First-principles data

O vacancy near the Si(001)/SiO₂ boundary (model no. 2), at a depth of 2.5 Å in amorphous SiO₂ from interface 1, 2-fold coordinated by Si by r2SCAN meta-GGA (remark: one site in one model; shallow levels aren't counted) => charge state of lowest formation energy over the whole Si band gap 0.00 e